DFT results

beta-Si3N4 [P63/m], As on Si's site, charge -1, As relaxed off the site, like an interstitial beside a vacancy, no free-carrier scattering, 1e20 defects/cm³, averaged over directions; PBEsol (partly with r2SCAN force constants) + T-matrix and Boltzmann transport (remark: the same calculation in r2SCAN missed its lab check on dopants that give free carriers; may not be converged in the phonon mesh; this method makes the pure crystal's conductivity far too high); lattice thermal conductivity at 300 K (with only the defect's mass change) 100 W/(m K)
diamond (C), Mg substitutional, defect charge -2, concentration 1e20 cm⁻³, carrier-phonon scattering not included; PBEsol (partly with r2SCAN force constants) + T-matrix and Boltzmann transport (remark: the same calculation in r2SCAN missed its lab check on dopants that give free carriers; from a small supercell, whose images affect the defect strongly); lattice thermal conductivity at 300 K (free paths limited by boundaries to 20 nm) 61.9 W/(m K); lattice thermal conductivity at 300 K (free paths limited by boundaries to 100 nm) 160 W/(m K); lattice thermal conductivity at 300 K (free paths limited by boundaries to 1000 nm) 313 W/(m K)
wurtzite BeO [P6_3mc], Cr dopant on a Be site, orientation-averaged, defect charge -1, spin moment 5 μ_B, concentration 1·10²⁰ cm⁻³, neglecting scattering by free electrons and holes; PBEsol (partly with r2SCAN force constants) + T-matrix and Boltzmann transport (remark: the same calculation in r2SCAN missed its lab check on dopants that give free carriers; the defect's scattering is probably a little low; leaves out scattering by the defect's spin or reorientation); lattice thermal conductivity at 300 K (free paths limited by boundaries to 20 nm) 41.8 W/(m K); lattice thermal conductivity at 300 K (free paths limited by boundaries to 100 nm) 84.4 W/(m K); lattice thermal conductivity at 300 K (free paths limited by boundaries to 1000 nm) 124 W/(m K)
zinc-blende InAs, Li dopant on an In site, defect charge -2, concentration 1e20 cm⁻³, carrier-phonon scattering not included; PBEsol (partly with r2SCAN force constants) + T-matrix and Boltzmann transport (remark: the same calculation in r2SCAN missed its lab check on dopants that give free carriers; the change in the bonds probably reaches beyond the atoms calculated; the host's gap nearly or wholly closes in this functional); lattice thermal conductivity at 300 K (with only the defect's mass change) 16.2 W/(m K)